Relaxed structures from a DFT study of an ordered monolayer of the silanetriol C10H7F17O3Si (O-H* + R-Si(OH)3 → O-Si(OH)2R* + H2O, R = 1H,1H,2H,2H-perfluorodecyl) on 4H-SiC(0001), with one OH on each top Si atom

They can include metastable forms, forms that only their symmetry keeps from distorting, and reference structures, such as a clean host or a free molecule. Many lattices were held, and may come from another functional. Learned potentials proposed many of the starting structures, and made any amorphous part.

A slab (48 C, 34 F, 24 H, 11 O and 30 Si atoms), relaxed in rev-vdW-DF2 with the first 21 atoms held:
147
Lattice="-7.9889 -7.6873 0 2.663 -4.6124 0 0 0 48" pbc="T T F"
H -5.326 -9.224 1
H -2.663 -7.687 1
H -5.326 -6.15 1
H 0 -6.149 1
H -2.663 -4.612 1
H 0 -3.075 1
H 0 0 1
C -5.326 -9.225 2.098
C -2.663 -7.687 2.098
C -5.326 -6.15 2.098
C 0 -6.15 2.098
C -2.663 -4.612 2.098
C 0 -3.075 2.098
C 0 0 2.098
Si -4.438 -10.762 2.729
Si -4.438 -7.687 2.729
Si -1.775 -6.15 2.729
Si -4.438 -4.612 2.729
Si 0.888 -4.612 2.729
Si -1.775 -3.075 2.729
Si 0.888 -1.538 2.729
C -4.439 -10.763 4.626
C -4.439 -7.687 4.625
C -1.773 -6.152 4.625
C -4.437 -4.612 4.623
C 0.888 -4.611 4.625
C -1.774 -3.075 4.625
C 0.888 -1.537 4.626
Si -5.326 -9.226 5.26
Si -2.664 -7.688 5.258
Si -5.326 -6.147 5.258
Si 0.003 -6.149 5.261
Si -2.66 -4.615 5.258
Si 0 -3.074 5.26
Si -0.001 -0.001 5.261
C -2.664 -7.689 7.148
C -5.326 -6.144 7.149
C -2.659 -4.617 7.146
C -5.327 -9.226 7.154
C 0.004 -6.15 7.153
C 0.001 -3.075 7.152
C -0.001 -0.003 7.154
Si -3.552 -9.222 7.795
Si -6.211 -7.681 7.782
Si -0.885 -7.692 7.779
Si -3.55 -6.151 7.79
Si -0.885 -4.611 7.793
Si 1.772 -3.079 7.792
Si -0.885 -1.543 7.803
C -3.553 -9.219 9.713
C -6.208 -7.673 9.674
C -0.882 -7.696 9.661
C -3.552 -6.154 9.688
C -0.882 -4.611 9.691
C 1.773 -3.079 9.696
C -0.879 -1.545 9.72
Si -5.334 -9.218 10.279
Si -7.98 -7.686 10.302
Si -2.641 -7.68 10.304
Si -0.004 -6.162 10.292
Si -5.319 -6.141 10.312
Si -2.663 -4.62 10.313
Si 0.003 -3.092 10.345
O -2.414 -7.657 11.948
O -2.72 -4.78 11.942
O -5.441 -9.208 11.961
O -0.055 -6.259 11.952
O -5.362 -6.105 11.959
O 0.06 -3.118 11.995
O 0.073 -0.151 11.957
H -6.362 -8.906 12.192
H -0.92 -6.661 12.24
H -5.058 -11.69 12.558
H -3.145 -7.575 12.611
H -2.405 -4.098 12.588
H -4.706 -8.469 13.349
H 0.576 -5.478 13.401
Si -5.204 -6.287 13.566
Si -0.026 -3.355 13.613
O -4.364 -7.691 13.871
O -1.663 -3.333 13.913
O -4.131 -11.002 14.052
H -1.712 -8.629 14.106
O 0.67 -4.761 14.084
H 0.412 -1.047 14.274
H -6.14 -9.768 14.549
H -3.22 -5.31 14.469
C -4.278 -5.014 14.554
C 0.755 -2.02 14.651
H -2 -3.369 14.826
H -6.976 -6.755 14.939
C -4.709 -4.988 16.031
C 0.347 -2.168 16.127
H -2.955 -8.99 16.166
H -0.704 -1.87 16.276
H -4.927 -5.994 16.426
F -3.165 -3.197 16.43
H 0.459 -3.207 16.487
F -6.837 -7.652 16.66
F -5.459 -9.379 16.933
F -2.507 -5.268 16.884
C -3.611 -4.433 16.911
C -6.783 -9.004 17.034
C -4.03 -4.22 18.401
F -2.141 -7.707 18.463
C 0.789 -1.373 18.533
F -0.537 -1.03 18.608
F -4.797 -5.287 18.783
F -1.854 -3.356 18.849
F 0.93 -2.671 18.943
F -5.087 -8.131 19.213
F -6.9 -6.84 19.272
C -2.842 -4.109 19.413
C -6.424 -8.098 19.501
F -2.367 -5.367 19.625
F -0.487 -6.735 20.692
C -3.209 -3.478 20.807
C -6.59 -8.433 21.023
F -1.816 -8.463 21.139
F -6.089 -9.68 21.252
F 0.064 -0.737 21.32
F -0.956 -3.793 21.517
F -6.172 -6.155 21.659
F -4.509 -7.611 21.849
C -5.857 -7.437 21.992
C -2.241 -3.904 21.968
F -2.491 -5.204 22.3
F 0.769 -6.395 23.017
C -2.395 -3.028 23.264
C -6.233 -7.642 23.504
F -1.061 -7.529 23.562
F -4.821 -11.745 23.712
F -6.249 -8.975 23.798
F -4.959 -5.681 24.02
F -0.365 -3.894 24.186
F -4.081 -7.658 24.538
C -5.236 -6.935 24.484
C -1.657 -3.601 24.52
F -2.278 -4.743 24.93
F -0.883 -1.532 25.496
C -1.617 -2.634 25.751
C -5.762 -6.782 25.948
F -4.108 -10.501 26.016
F -0.204 -6.868 26.104
F -6.192 -7.972 26.425
F -4.747 -6.342 26.727
F -1.054 -3.293 26.791

A slab (48 C, 34 F, 24 H, 11 O and 30 Si atoms), relaxed in rev-vdW-DF2 with the first 21 atoms held:
147
Lattice="-7.9889 -7.6873 0 2.663 -4.6124 0 0 0 48" pbc="T T F"
H -5.326 -9.224 1
H -2.663 -7.687 1
H -5.326 -6.15 1
H 0 -6.149 1
H -2.663 -4.612 1
H 0 -3.075 1
H 0 0 1
C -5.326 -9.225 2.098
C -2.663 -7.687 2.098
C -5.326 -6.15 2.098
C 0 -6.15 2.098
C -2.663 -4.612 2.098
C 0 -3.075 2.098
C 0 0 2.098
Si -4.438 -10.762 2.729
Si -4.438 -7.687 2.729
Si -1.775 -6.15 2.729
Si -4.438 -4.612 2.729
Si 0.888 -4.612 2.729
Si -1.775 -3.075 2.729
Si 0.888 -1.538 2.729
C -4.439 -10.764 4.624
C -4.437 -7.689 4.623
C -1.773 -6.149 4.626
C -4.436 -4.613 4.623
C 0.886 -4.612 4.628
C -1.775 -3.072 4.626
C 0.887 -1.539 4.624
Si -5.326 -9.226 5.258
Si -2.661 -7.688 5.256
Si -5.326 -6.151 5.254
Si 0.001 -6.149 5.266
Si -2.661 -4.61 5.258
Si -0.001 -3.074 5.264
Si -0.001 -0.004 5.258
C -5.327 -9.227 7.148
C -2.661 -7.687 7.145
C -5.326 -6.15 7.14
C -2.66 -4.609 7.148
C -0.001 -0.006 7.147
C 0.002 -6.149 7.166
C -0.001 -3.074 7.161
Si -3.549 -9.226 7.781
Si -6.216 -7.685 7.785
Si -0.889 -7.69 7.793
Si -3.55 -6.147 7.776
Si -0.89 -4.61 7.801
Si 1.78 -3.085 7.787
Si -0.884 -1.535 7.811
C -6.202 -10.779 9.675
C -3.546 -9.222 9.68
C -6.212 -7.681 9.68
C -0.89 -7.69 9.699
C -3.548 -6.141 9.661
C -0.892 -4.61 9.712
C -0.88 -1.536 9.733
Si -5.32 -9.227 10.266
Si -2.671 -7.678 10.291
Si 0 -6.152 10.309
Si -5.312 -6.145 10.293
Si -2.674 -4.615 10.314
Si 0.026 -3.082 10.316
Si -7.967 -7.684 10.355
O -5.34 -9.305 11.919
O -2.673 -7.602 11.95
O -5.104 -6.179 11.933
O -7.9 -7.688 12.012
O 0.032 -6.16 11.982
O -2.665 -4.625 11.966
O 0.294 -3.059 11.953
H -6.141 -9.828 12.19
H -3.523 -7.218 12.28
H -0.842 -6.151 12.445
H -5.842 -5.993 12.574
H -0.387 -3.145 12.668
H -1.958 -2.357 13.283
Si -7.673 -7.625 13.628
Si -2.566 -4.455 13.58
O -4.239 -10.777 13.903
H -5.839 -8.947 13.868
O -1.654 -3.098 13.886
H -2.194 -8.337 14.064
O -1.689 -5.767 14.096
O -6.735 -8.828 14.249
H 0.637 -5.123 14.192
H -4.592 -5.461 14.339
C -4.172 -4.459 14.512
C 1.429 -4.529 14.662
H 1.077 -3.483 14.67
H -3.903 -10.638 14.809
H -1.216 -5.665 14.945
C -4.001 -4.225 16.02
C 1.713 -5.015 16.094
H -0.836 -1.498 16.119
F -3.528 -7.908 16.215
H -0.874 -7.859 16.239
F -3.309 -10.103 16.524
H -3.366 -4.996 16.486
H 2.647 -4.593 16.499
F -0.624 -5.127 16.62
C -2.678 -8.865 16.729
C 0.618 -4.622 17.056
F 0.471 -3.255 17.118
C -2.589 -8.666 18.272
F -1.979 -1.913 18.449
F -4.936 -8.263 18.477
F -2.186 -7.373 18.492
C 0.819 -5.162 18.505
F -4.285 -4.9 18.744
F 2.098 -4.869 18.892
F -4.168 -10.269 19.046
C -3.907 -8.929 19.082
F -1.437 -4.662 19.093
C -0.166 -4.59 19.586
F 0.156 -3.28 19.807
C -3.834 -8.466 20.586
F -3.836 -7.102 20.61
F -0.472 -6.634 20.805
F -6.197 -8.624 20.864
C -0.114 -5.326 20.97
F -2.665 -8.919 21.128
F 1.175 -5.267 21.414
F -4.96 -10.348 21.538
C -5.028 -8.986 21.471
F -2.328 -4.651 21.571
C -1.06 -4.719 22.069
F -0.634 -3.459 22.377
C -5.031 -8.434 22.944
F -5.092 -7.07 22.914
F -1.833 -6.698 23.155
F -7.399 -8.552 23.26
C -1.109 -5.565 23.393
F -3.864 -8.815 23.545
C -6.222 -8.944 23.827
F 0.16 -5.916 23.754
F -6.188 -10.308 23.894
F -2.91 -4.198 24.185
C -1.763 -4.811 24.6
F -0.891 -3.868 25.059
C -6.228 -8.416 25.301
F -6.293 -7.068 25.343
F -3.188 -6.526 25.505
C -2.142 -5.729 25.808
F 0.668 -1.231 25.923
F -5.128 -8.826 25.97
F -1.093 -6.5 26.176
F -2.491 -4.944 26.853

A slab (48 C, 34 F, 24 H, 11 O and 30 Si atoms), relaxed in rev-vdW-DF2 with the first 21 atoms held:
147
Lattice="-7.9889 -7.6873 0 2.663 -4.6124 0 0 0 48" pbc="T T F"
H -5.326 -9.224 1
H -2.663 -7.687 1
H -5.326 -6.15 1
H 0 -6.149 1
H -2.663 -4.612 1
H 0 -3.075 1
H 0 0 1
C -5.326 -9.225 2.098
C -2.663 -7.687 2.098
C -5.326 -6.15 2.098
C 0 -6.15 2.098
C -2.663 -4.612 2.098
C 0 -3.075 2.098
C 0 0 2.098
Si -4.438 -10.762 2.729
Si -4.438 -7.687 2.729
Si -1.775 -6.15 2.729
Si -4.438 -4.612 2.729
Si 0.888 -4.612 2.729
Si -1.775 -3.075 2.729
Si 0.888 -1.538 2.729
C -4.438 -10.761 4.627
C -7.099 -9.222 4.627
C -4.44 -7.687 4.629
C -1.776 -6.153 4.624
C -4.441 -4.612 4.624
C 0.888 -4.612 4.624
C -1.773 -3.078 4.623
Si -5.324 -9.226 5.266
Si -2.666 -7.689 5.261
Si 0.002 -6.154 5.253
Si -5.326 -6.148 5.265
Si -2.666 -4.615 5.253
Si 2.662 -4.609 5.26
Si 0.004 -3.072 5.257
C 0.002 -6.156 7.14
C -2.667 -4.618 7.14
C 0.004 -3.069 7.148
C -5.323 -9.227 7.165
C -2.665 -7.69 7.155
C -5.326 -6.148 7.162
C 2.66 -4.607 7.151
Si -3.547 -9.223 7.811
Si -6.219 -7.689 7.79
Si -0.889 -7.694 7.782
Si -3.547 -6.154 7.798
Si -0.888 -4.614 7.757
Si 1.774 -3.075 7.808
Si -0.887 -1.53 7.787
C -0.886 -4.617 9.629
C -3.545 -9.223 9.732
C -6.224 -7.694 9.675
C -0.886 -7.699 9.68
C -3.545 -6.157 9.712
C 1.768 -3.075 9.732
C -0.887 -1.525 9.691
Si -5.334 -9.218 10.324
Si -5.332 -6.171 10.297
Si -0.002 -6.147 10.26
Si -2.639 -4.616 10.277
Si -0.026 -3.081 10.28
Si -7.984 -7.685 10.358
Si -2.643 -7.687 10.357
O -0.066 -6.125 11.927
O -2.352 -4.615 11.924
O -0.184 -3.115 11.937
O -5.342 -9.067 11.977
O -7.904 -7.651 11.995
O -2.571 -7.647 12.001
O -5.367 -6.306 11.966
H -5.487 -7.257 12.229
H -0.923 -5.721 12.222
H -1.045 -3.551 12.193
H -5.794 -9.732 12.609
H -3.079 -4.66 12.655
H -4.618 -5.529 13.205
H 0.921 -5.99 13.28
H 0.724 -2.912 13.335
H -4.512 -8.7 13.583
Si -2.42 -8.006 13.617
Si 2.395 -4.407 13.614
O -4.151 -4.785 13.69
O 1.627 -2.925 13.756
O 1.481 -5.685 14.041
O -3.908 -8.284 14.234
H -6.022 -6.73 14.432
H -1.752 -5.737 14.412
H -0.442 -6.933 14.499
C -1.52 -6.782 14.67
C -6.841 -7.362 14.8
H -6.434 -8.375 14.942
H -4.909 -10.347 16.084
C -4.66 -11.418 16.157
C -1.814 -7.019 16.163
H -1.818 -8.092 16.42
H -2.799 -6.618 16.443
H 2.435 -4.258 16.528
F -5.046 -6.415 16.739
F -0.57 -5.042 16.666
F -2.197 -2.388 16.844
C -0.751 -6.364 17.025
C -6.233 -6.973 17.195
F -5.985 -8.318 17.406
F -3.652 -9.575 18.449
C -1.095 -6.405 18.546
C -6.543 -6.308 18.576
F -1.604 -7.644 18.832
F -2.069 -5.47 18.782
F -5.202 -11.102 18.864
F 0.868 -5.135 19.01
F -4.394 -6.948 19.364
C 0.108 -6.152 19.511
F -1.799 -2.672 19.557
C -5.694 -6.856 19.772
F -6.15 -8.102 20.099
F -2.374 -9.428 20.799
C -0.319 -5.766 20.971
F -0.668 -4.45 20.965
C -5.739 -5.955 21.056
F -4.376 -10.239 21.32
F -1.405 -6.51 21.334
F -0.644 -1.095 21.506
F -3.971 -7.268 21.999
C 0.798 -5.968 22.058
C -5.141 -6.651 22.335
F -1.9 -2.65 22.485
F -6.033 -7.591 22.762
F 1.021 -3.776 22.978
F -3.938 -4.733 23.121
C 0.614 -5.037 23.307
C -4.852 -5.665 23.52
F -0.71 -5.008 23.649
F -3.362 -9.649 23.838
F 0.001 -1.312 24.187
F -3.026 -6.81 24.541
C 1.419 -5.509 24.566
C -4.277 -6.336 24.815
F -1.902 -1.941 25.145
F -5.543 -11.125 25.246
F -5.071 -7.374 25.207
C 1.607 -4.41 25.661
F -3.405 -4.286 25.738
C -4.147 -5.372 26.042
F 0.416 -3.857 25.988
F -2.699 -9.58 26.477
F 2.136 -4.987 26.767
F -3.536 -6.045 27.046

A slab (28 C, 14 H, 7 O and 28 Si atoms), relaxed in rev-vdW-DF2 with the first 21 atoms held:
77
Lattice="-7.9889 -7.6873 0 2.663 -4.6124 0 0 0 48" pbc="T T F"
H -5.326 -9.224 1
H -2.663 -7.687 1
H -5.326 -6.15 1
H 0 -6.149 1
H -2.663 -4.612 1
H 0 -3.075 1
H 0 0 1
C -5.326 -9.225 2.098
C -2.663 -7.687 2.098
C -5.326 -6.15 2.098
C 0 -6.15 2.098
C -2.663 -4.612 2.098
C 0 -3.075 2.098
C 0 0 2.098
Si -4.438 -10.762 2.729
Si -4.438 -7.687 2.729
Si -1.775 -6.15 2.729
Si -4.438 -4.612 2.729
Si 0.888 -4.612 2.729
Si -1.775 -3.075 2.729
Si 0.888 -1.538 2.729
C -4.438 -10.762 4.625
C -4.438 -7.688 4.624
C -1.775 -6.15 4.624
C -4.438 -4.612 4.624
C 0.888 -4.612 4.625
C -1.775 -3.075 4.625
C 0.888 -1.538 4.625
Si -5.326 -9.225 5.259
Si -2.663 -7.688 5.259
Si -5.326 -6.15 5.259
Si 0 -6.15 5.26
Si -2.663 -4.613 5.259
Si 0 -3.075 5.26
Si 0 0 5.26
C -2.663 -7.688 7.15
C -5.326 -9.225 7.15
C -5.326 -6.15 7.15
C 0 -6.15 7.151
C -2.663 -4.613 7.15
C 0 -3.076 7.151
C 0 -0.001 7.151
Si -3.551 -9.225 7.79
Si -6.214 -7.688 7.791
Si -0.887 -7.688 7.791
Si -3.551 -6.15 7.79
Si -0.888 -4.613 7.792
Si 1.775 -3.075 7.791
Si -0.888 -1.538 7.792
C -6.206 -10.762 9.692
C -3.543 -9.225 9.69
C -6.206 -7.687 9.692
C -0.88 -7.689 9.691
C -3.543 -6.151 9.689
C -0.88 -4.614 9.692
C -0.88 -1.539 9.692
Si -5.311 -9.224 10.305
Si -7.974 -7.688 10.307
Si -2.648 -7.687 10.304
Si 0.015 -6.152 10.308
Si -5.31 -6.149 10.304
Si -2.648 -4.614 10.306
Si 0.015 -3.076 10.307
O -5.185 -9.222 11.97
O -7.852 -7.688 11.972
O -2.527 -7.684 11.969
O 0.137 -6.16 11.972
O -5.185 -6.143 11.969
O -2.53 -4.616 11.971
O 0.14 -3.081 11.971
H -6.054 -9.203 12.427
H -3.398 -7.677 12.422
H -0.732 -6.189 12.425
H -6.054 -6.11 12.424
H -3.4 -4.64 12.422
H 1.93 -4.598 12.426
H -0.728 -3.082 12.427

A slab (26 C, 17 F, 13 H, 6 O and 17 Si atoms), relaxed in rev-vdW-DF2 with the first 12 atoms held:
79
Lattice="-5.3259 -3.0749 0 2.663 -4.6124 0 0 0 48" pbc="T T F"
H -2.663 -4.612 1
H 0 -3.075 1
H -2.663 -1.537 1
H 0 0 1
C -2.663 -4.612 2.098
C 0 -3.075 2.098
C -2.663 -1.538 2.098
C 0 0 2.098
Si -1.775 -6.15 2.729
Si 0.888 -4.612 2.729
Si -1.775 -3.075 2.729
Si 0.888 -1.537 2.729
C -1.774 -6.153 4.626
C 0.887 -4.611 4.625
C -1.775 -3.076 4.624
C 0.887 -1.538 4.624
Si -2.662 -4.615 5.256
Si -0.001 -3.073 5.261
Si -2.66 -1.537 5.26
Si -0.002 -0.002 5.26
C -2.662 -4.617 7.142
C -0.002 -3.072 7.155
C -2.659 -1.537 7.151
C -0.004 -0.003 7.151
Si -0.889 -4.613 7.787
Si -3.55 -3.079 7.776
Si 1.774 -3.076 7.791
Si -0.887 -1.537 7.808
C -0.891 -4.618 9.68
C -3.551 -3.086 9.655
C 1.771 -3.084 9.688
C -0.888 -1.543 9.742
Si -2.669 -4.618 10.308
Si -5.31 -3.07 10.31
Si 0.003 -3.102 10.323
Si -2.682 -1.553 10.288
O -2.629 -4.514 11.946
O -2.469 -7.523 11.954
O 0.062 -3.189 11.965
O -2.779 -1.641 11.96
H -3.569 -2.203 12.216
H -2.997 -5.188 12.56
H -0.222 -0.399 12.668
H -1.749 -1.493 13.146
Si -0.108 -2.91 13.559
O -0.925 -1.474 13.742
H -1.03 -5.132 13.812
O 1.445 -2.692 14.061
C -0.98 -4.272 14.493
H -2.018 -3.927 14.629
H -3.631 -5.657 14.995
F -3.906 -2.308 15.533
H 0.644 -5.08 15.722
C -0.389 -4.71 15.842
C -1.225 -5.846 16.401
F -2.558 -5.426 16.53
H -0.386 -3.897 16.587
F -4.667 -3.831 17.609
F -2.247 -2.399 17.65
C -0.799 -6.388 17.801
C -4.474 -2.784 18.469
F -3.005 -6.758 18.65
F -0.628 -5.321 18.641
F -2.844 -4.007 19.721
F 0.088 -2.341 19.669
C -4.034 -3.355 19.866
C 0.248 -1.275 20.508
F -0.948 -0.632 20.633
F -3.859 -2.302 20.717
F -0.505 -3.916 21.744
F -3.474 -5.542 21.823
C 0.652 -1.823 21.925
C -0.388 -2.821 22.549
F -1.605 -2.21 22.646
F -4.535 -3.844 22.782
F 1.173 -3.958 23.995
C -0.027 -3.338 23.983
F -0.975 -4.228 24.36
F -0.008 -2.325 24.876

A slab (26 C, 17 F, 13 H, 6 O and 17 Si atoms), relaxed in rev-vdW-DF2 with the first 12 atoms held:
79
Lattice="-5.3259 3.0749 0 0 -6.1498 0 0 0 48" pbc="T T F"
H 0 -3.075 1
H -2.663 -1.537 1
H 0 0 1
H -2.663 1.538 1
C 0 -3.075 2.098
C -2.663 -1.537 2.098
C 0 0 2.098
C -2.663 1.537 2.098
Si -1.775 -3.075 2.729
Si -4.438 -1.537 2.729
Si -1.775 0 2.729
Si -4.438 1.537 2.729
C -1.775 -3.074 4.625
C -4.439 -1.537 4.628
C -1.775 -0.001 4.625
C -4.437 1.539 4.624
Si 0 -3.071 5.258
Si -2.664 -1.538 5.261
Si -0.001 -0.001 5.26
Si -2.661 1.537 5.256
C -2.658 -4.614 7.145
C 0 -3.066 7.148
C -2.667 -1.539 7.155
C -0.002 -0.001 7.154
Si -0.882 -4.603 7.784
Si -3.549 -3.085 7.786
Si -0.894 -1.536 7.798
Si -3.552 0.005 7.79
C -0.869 -4.595 9.675
C -3.545 -3.098 9.685
C -0.901 -1.532 9.717
C -3.551 0.006 9.686
Si -2.63 -4.626 10.314
Si -5.318 -3.065 10.273
Si -2.686 -1.544 10.295
Si -5.317 0.014 10.336
O -2.36 -4.686 11.943
O -5.228 -2.989 11.945
O -2.818 -1.604 11.963
O -5.251 0.045 11.979
H -3.655 -2.083 12.21
H -0.725 -5.643 12.305
H -3.047 1.38 12.67
H -1.905 -1.666 13.319
Si -0.009 -2.79 13.598
O -3.942 1.124 14.002
O -1.311 -1.931 14.075
H -0.86 -4.992 14.233
H -4.406 -1.912 14.273
C -5.303 -1.328 14.536
H -4.06 1.861 14.63
C -0.026 -4.199 16.059
H -0.781 -3.449 16.344
F -1.679 0.272 16.362
F -4.869 2.702 16.361
H -4.378 -0.786 16.455
C -0.407 -5.494 16.743
C -0.378 -5.448 18.299
F -0.952 -1.613 18.317
F -0.92 -4.261 18.708
F -4.396 -2.411 18.704
C -1.169 -0.452 19.001
F -2.503 -0.153 18.951
F -2.221 -2.57 20.531
C -0.767 -0.679 20.501
F -4.894 1.743 20.535
F -0.63 -5.612 21.105
C -1.821 -1.522 21.305
F -2.901 -0.73 21.577
F -0.402 -3.107 22.39
C -1.272 -2.09 22.659
F -3.277 -3.377 22.883
F -0.601 -1.099 23.314
C -2.392 -2.634 23.608
F -3.052 -1.58 24.17
F -1.42 -4.722 24.309
C -1.867 -3.537 24.772
F -0.865 -2.918 25.44
F -2.884 -3.77 25.634

A slab (26 C, 17 F, 13 H, 6 O and 17 Si atoms), relaxed in rev-vdW-DF2 with the first 12 atoms held:
79
Lattice="-5.3259 -3.0749 0 2.663 -4.6124 0 0 0 48" pbc="T T F"
H -2.663 -4.612 1
H 0 -3.075 1
H -2.663 -1.537 1
H 0 0 1
C -2.663 -4.612 2.098
C 0 -3.075 2.098
C -2.663 -1.538 2.098
C 0 0 2.098
Si -1.775 -6.15 2.729
Si 0.888 -4.612 2.729
Si -1.775 -3.075 2.729
Si 0.888 -1.537 2.729
C -1.776 -6.148 4.625
C 0.889 -4.615 4.625
C -1.776 -3.076 4.624
C 0.888 -1.538 4.624
Si -2.665 -4.61 5.261
Si -5.323 -3.074 5.259
Si 0.001 -3.077 5.255
Si -2.665 -1.539 5.259
C 0 -3.079 7.142
C -2.666 -1.539 7.15
C -2.666 -4.609 7.155
C -5.321 -3.073 7.15
Si -0.89 -4.613 7.789
Si -3.549 -3.073 7.807
Si 1.773 -3.076 7.787
Si -0.887 -1.539 7.774
C -0.895 -4.62 9.685
C -3.547 -3.078 9.74
C 1.768 -3.082 9.682
C -0.886 -1.544 9.654
Si 0.017 -6.139 10.306
Si -2.663 -4.64 10.323
Si -0.012 -3.08 10.305
Si -0.015 -0.013 10.289
O -0.021 -2.971 11.946
O 0.169 -5.955 11.954
O -2.631 -4.733 11.963
O -0.092 -0.101 11.964
H -0.867 -0.674 12.227
H -0.332 -3.692 12.538
H -2.824 -1.993 12.64
H -4.347 -3.025 13.152
Si -2.749 -4.478 13.571
O -3.521 -3.009 13.742
H 1.625 -3.613 13.807
O -1.223 -4.215 14.14
C -3.647 -5.829 14.489
H -0.741 -4.939 14.581
H 0.639 -2.408 14.615
F 1.153 -5.311 15.55
H -2.082 -6.735 15.734
C -3.08 -6.279 15.846
C 1.32 -4.247 16.444
H -3.001 -5.45 16.569
F 0.067 -3.71 16.644
F -2.108 -2.29 17.591
F 0.313 -0.9 17.578
C 1.786 -4.865 17.797
C -1.894 -1.256 18.46
F -0.416 -5.218 18.655
F 2.016 -3.832 18.667
F -2.647 -3.908 19.612
F -0.253 -2.486 19.69
C -1.448 -1.847 19.846
C -2.486 -2.858 20.47
F -3.683 -2.218 20.61
F -1.281 -0.809 20.717
F -3.248 -5.515 21.654
F -0.883 -4.08 21.756
C -2.079 -3.433 21.875
C -3.121 -4.439 22.482
F -4.336 -3.825 22.598
F -1.933 -2.397 22.754
F -1.557 -5.608 23.897
C -2.758 -4.99 23.901
F 1.62 -2.814 24.257
F -2.738 -3.999 24.818

A slab (30 C, 17 F, 15 H, 7 O and 21 Si atoms), relaxed in rev-vdW-DF2 with the first 15 atoms held:
90
Lattice="-5.3259 -6.1498 0 2.663 -4.6124 0 0 0 48" pbc="T T F"
H -2.663 -7.687 1
H 0 -6.149 1
H -2.663 -4.612 1
H 0 -3.075 1
H 0 0 1
C -2.663 -7.687 2.098
C 0 -6.15 2.098
C -2.663 -4.612 2.098
C 0 -3.075 2.098
C 0 0 2.098
Si -1.775 -9.225 2.729
Si -1.775 -6.15 2.729
Si 0.888 -4.612 2.729
Si -1.775 -3.075 2.729
Si 0.888 -1.538 2.729
C -1.777 -9.222 4.626
C -4.437 -7.686 4.625
C -1.777 -6.149 4.625
C 0.889 -4.615 4.624
C -1.775 -3.077 4.624
Si -2.664 -7.685 5.264
Si -0.001 -6.153 5.256
Si -5.325 -6.148 5.261
Si -2.665 -4.612 5.261
Si 0.003 -3.076 5.255
C -0.001 -6.155 7.143
C 0.004 -3.078 7.141
C -2.662 -10.76 7.153
C -2.664 -7.684 7.161
C -2.666 -4.612 7.154
Si -0.888 -7.687 7.802
Si -3.552 -6.146 7.804
Si -0.885 -4.616 7.778
Si 1.774 -3.073 7.795
Si -0.888 -1.543 7.775
C -3.546 -9.223 9.701
C -0.889 -7.691 9.716
C -3.552 -6.145 9.723
C -0.88 -4.622 9.662
C -0.885 -1.553 9.658
Si -2.666 -7.688 10.328
Si 0.015 -6.15 10.297
Si -2.632 -4.612 10.318
Si 0.003 -3.089 10.306
Si -0.013 -0.021 10.287
O 0.248 -6.111 11.944
O -2.68 -7.653 11.974
O -2.362 -4.599 11.955
O 0.032 -3.152 11.963
O -0.096 -0.142 11.959
H 1.715 -5.217 12.213
H -0.806 -3.543 12.311
H -0.481 -6.209 12.612
H -3.065 -4.688 12.657
H -2.127 -10.094 13.142
Si -2.453 -7.941 13.56
O -1.691 -9.4 13.745
H 0.481 -1.605 13.788
O -1.375 -6.77 14.038
C -4.045 -7.872 14.535
H -0.717 -7.007 14.717
H 1.044 -3.893 14.783
F -1.346 -2.939 14.941
H -4.035 -6.968 15.165
C 0.994 -2.969 15.384
C -0.404 -2.893 15.968
H 1.711 -3.079 16.214
F -0.527 -5.238 16.359
F -3.078 -4.131 16.535
F -0.604 -1.697 16.626
C -0.735 -4.034 16.981
C -2.186 -4.06 17.572
F -2.583 -6.408 17.791
F 0.157 -3.916 18.014
F -2.4 -2.899 18.258
F -2.146 -9.302 18.503
C -2.488 -5.267 18.539
F 0.591 -1.136 19.157
F -1.463 -5.403 19.427
C -3.82 -5.091 19.358
C -4.301 -6.395 20.093
F -0.961 -8.731 20.294
F 1.532 -3.912 20.508
F -3.242 -6.939 20.765
F -1.339 -2.067 20.76
C 2.528 -4.616 21.121
C -0.778 -1.301 21.717
F -2.323 -10.041 22.175
F 0.149 -2.029 22.379
F 0.919 -5.543 22.59
